Computed values

AgIrTeO6 in P-31c, No. 163 (for T = 600 K) was studied in DFT (r2SCAN), where its lattice thermal conductivity along the a axis equals 3.8 W/m-K, its κL along b equals 3.8 W/m-K and its c-axis lattice thermal conductivity equals 0.85 W/m-K.

Within r2SCAN+rVV10, AgHg2AlTe4 in I-42m, No. 121 (for T = 300 K) is found to have a κph of 0.55 W/m-K, a lattice thermal conductivity κ_pure of isotopically pure material of 0.55 W/m-K, a polycrystalline lattice thermal conductivity (100 nm grain size) of 0.42 W/m-K, a phonon thermal diffusivity of 0.44 mm²/s, a constant-volume heat capacity of 1.23 MJ/(m³ K) and an anharmonic phonon linewidth as a percentage of phonon frequency (weighted by heat capacity) of 7.5.

Ba2CoInO5 in P21 (at 300 K) was studied in r2SCAN+U, where its κph equals 2.6 W/m-K, its lattice thermal conductivity κ_pure of isotopically pure material equals 2.6 W/m-K, its polycrystalline lattice thermal conductivity (100 nm grain size) equals 2.0 W/m-K, its phonon thermal diffusivity equals 1.2 mm²/s, its constant-volume heat capacity equals 2.23 MJ/(m³ K) and its anharmonic phonon linewidth as a percentage of phonon frequency (weighted by heat capacity) equals 3.7.

CaMgGe in Pnma (at 300 K) was studied in DFT (r2SCAN), where its lattice thermal conductivity along the a axis equals 4.6 W/m-K, its κL along b equals 4.8 W/m-K and its c-axis lattice thermal conductivity equals 4.2 W/m-K.

Within r2SCAN+rVV10, CoCrSe2 in Pmm2, No. 25 (for T = 300 K) (remark: metallic, and in good metals electrons carry most of the heat; the lattice part leaves out scattering by electrons, so may be too high) is found to have a κph of 9.2 W/m-K, a lattice thermal conductivity κ_pure of isotopically pure material of 9.3 W/m-K, a polycrystalline lattice thermal conductivity (100 nm grain size) of 5.1 W/m-K, a phonon thermal diffusivity of 4.9 mm²/s, a constant-volume heat capacity of 1.87 MJ/(m³ K) and an anharmonic phonon linewidth as a percentage of phonon frequency (weighted by heat capacity) of 1.1.

Ba5CrN5 in C2/m, No. 12 (for T = 600 K) was studied in r2SCAN+rVV10, where its κph equals 1.4 W/m-K, its lattice thermal conductivity κ_pure of isotopically pure material equals 1.4 W/m-K, its polycrystalline lattice thermal conductivity (100 nm grain size) equals 1.1 W/m-K, its phonon thermal diffusivity equals 0.89 mm²/s, its constant-volume heat capacity equals 1.61 MJ/(m³ K) and its anharmonic phonon linewidth as a percentage of phonon frequency (weighted by heat capacity) equals 5.8.

Sr2BiIn3O8 in R3m, No. 160 (for T = 300 K) was studied in DFT (r2SCAN), where its lattice thermal conductivity along the a axis equals 4.6 W/m-K, its κL along b equals 4.6 W/m-K and its c-axis lattice thermal conductivity equals 3.8 W/m-K.

I2O5 in P21/c (at 300 K) was studied in r2SCAN+rVV10, where its lattice thermal conductivity along the a axis equals 1.7 W/m-K, its κL along b equals 1.6 W/m-K and its c-axis lattice thermal conductivity equals 0.99 W/m-K.

Within r2SCAN+rVV10, Cd3Se2S in Cc, No. 9 (for T = 300 K) is found to have a κph of 5.1 W/m-K, a lattice thermal conductivity κ_pure of isotopically pure material of 5.2 W/m-K, a polycrystalline lattice thermal conductivity (100 nm grain size) of 2.3 W/m-K, a phonon thermal diffusivity of 3.5 mm²/s, a constant-volume heat capacity of 1.45 MJ/(m³ K) and an anharmonic phonon linewidth as a percentage of phonon frequency (weighted by heat capacity) of 2.3.

LiSbF6 (lithium hexafluoroantimonate) in R-3, No. 148 (for T = 300 K) was studied in DFT (r2SCAN), where its lattice thermal conductivity along the a axis equals 1.8 W/m-K, its κL along b equals 1.8 W/m-K and its c-axis lattice thermal conductivity equals 2.0 W/m-K.

Within DFT (r2SCAN), FePSe in P21/c, No. 14 (for T = 600 K) is found to have a κph of 14 W/m-K, a lattice thermal conductivity κ_pure of isotopically pure material of 15 W/m-K, a polycrystalline lattice thermal conductivity (100 nm grain size) of 9.9 W/m-K, a phonon thermal diffusivity of 5.2 mm²/s, a constant-volume heat capacity of 2.76 MJ/(m³ K) and an anharmonic phonon linewidth as a percentage of phonon frequency (weighted by heat capacity) of 0.50.

Sr3Cu2O5 in Immm, No. 71 (for T = 600 K) was studied in DFT (r2SCAN), where its lattice thermal conductivity along the a axis equals 2.9 W/m-K, its κL along b equals 4.4 W/m-K and its c-axis lattice thermal conductivity equals 3.5 W/m-K.

Sr3Zn2P4 in C2/m, No. 12 (for T = 300 K) was studied in DFT (r2SCAN), where its κph equals 3.3 W/m-K, its lattice thermal conductivity κ_pure of isotopically pure material equals 3.3 W/m-K, its polycrystalline lattice thermal conductivity (100 nm grain size) equals 2.4 W/m-K, its phonon thermal diffusivity equals 2.0 mm²/s, its constant-volume heat capacity equals 1.69 MJ/(m³ K) and its anharmonic phonon linewidth as a percentage of phonon frequency (weighted by heat capacity) equals 2.0.

Ba2PbO3 in P-1, No. 2 (for T = 300 K) was studied in DFT (r2SCAN), where its lattice thermal conductivity along the a axis equals 1.7 W/m-K, its κL along b equals 2.1 W/m-K and its c-axis lattice thermal conductivity equals 1.9 W/m-K.

Within DFT (r2SCAN), BaCu2O4 in I41/a, No. 88 (for T = 300 K) is found to have a lattice thermal conductivity along the a axis of 8.0 W/m-K, a κL along b of 8.0 W/m-K and a c-axis lattice thermal conductivity of 6.9 W/m-K.

ordered Ba0.5Ca0.5O in Pnma, No. 62 (for T = 300 K) was studied in DFT (r2SCAN), where its lattice thermal conductivity along the a axis equals 3.1 W/m-K, its κL along b equals 4.6 W/m-K and its c-axis lattice thermal conductivity equals 3.3 W/m-K.

Within DFT (r2SCAN), scheelite-type CaZnF4 (for T = 300 K) is found to have a lattice thermal conductivity along the a axis of 2.4 W/m-K, a κL along b of 2.4 W/m-K and a c-axis lattice thermal conductivity of 1.7 W/m-K.

Within DFT (r2SCAN), Bi2O3 (bismuth oxide) in P-421c, No. 114 (for T = 300 K) is found to have a κph of 1.2 W/m-K, a lattice thermal conductivity κ_pure of isotopically pure material of 1.2 W/m-K, a polycrystalline lattice thermal conductivity (100 nm grain size) of 1.0 W/m-K, a phonon thermal diffusivity of 0.59 mm²/s, a constant-volume heat capacity of 2.04 MJ/(m³ K) and an anharmonic phonon linewidth as a percentage of phonon frequency (weighted by heat capacity) of 5.6.

Within DFT (r2SCAN), AgScTe2O8 in Cmmm, No. 65 (for T = 600 K) is found to have a κph of 3.2 W/m-K, a lattice thermal conductivity κ_pure of isotopically pure material of 3.2 W/m-K, a polycrystalline lattice thermal conductivity (100 nm grain size) of 2.8 W/m-K, a phonon thermal diffusivity of 1.0 mm²/s, a constant-volume heat capacity of 3.06 MJ/(m³ K) and an anharmonic phonon linewidth as a percentage of phonon frequency (weighted by heat capacity) of 5.7.

Within r2SCAN+rVV10, Ba2HOBr in P3m1, No. 156 (for T = 300 K) is found to have a κph of 4.2 W/m-K, a lattice thermal conductivity κ_pure of isotopically pure material of 4.2 W/m-K, a polycrystalline lattice thermal conductivity (100 nm grain size) of 3.1 W/m-K, a phonon thermal diffusivity of 3.2 mm²/s, a constant-volume heat capacity of 1.32 MJ/(m³ K) and an anharmonic phonon linewidth as a percentage of phonon frequency (weighted by heat capacity) of 2.1.

Within r2SCAN+rVV10, La3CuSiSe7 in P63, No. 173 (for T = 300 K) is found to have a lattice thermal conductivity along the a axis of 1.7 W/m-K, a κL along b of 1.7 W/m-K and a c-axis lattice thermal conductivity of 2.2 W/m-K.

Ba6Mg11F34 in P-1, No. 2 (for T = 600 K) was studied in DFT (r2SCAN), where its κph equals 1.3 W/m-K, its lattice thermal conductivity κ_pure of isotopically pure material equals 1.3 W/m-K, its polycrystalline lattice thermal conductivity (100 nm grain size) equals 1.2 W/m-K, its phonon thermal diffusivity equals 0.44 mm²/s, its constant-volume heat capacity equals 3.01 MJ/(m³ K) and its anharmonic phonon linewidth as a percentage of phonon frequency (weighted by heat capacity) equals 7.8.

Within DFT (r2SCAN), LaAl(BO3)2 in R-3, No. 148 (for T = 600 K) is found to have a lattice thermal conductivity along the a axis of 3.6 W/m-K, a κL along b of 3.6 W/m-K and a c-axis lattice thermal conductivity of 2.1 W/m-K.

Within DFT (r2SCAN), ErAl3(BO3)4 in R32 (at 600 K) is found to have a κph of 5.2 W/m-K, a lattice thermal conductivity κ_pure of isotopically pure material of 5.2 W/m-K, a polycrystalline lattice thermal conductivity (100 nm grain size) of 4.6 W/m-K, a phonon thermal diffusivity of 1.3 mm²/s, a constant-volume heat capacity of 3.84 MJ/(m³ K) and an anharmonic phonon linewidth as a percentage of phonon frequency (weighted by heat capacity) of 2.4.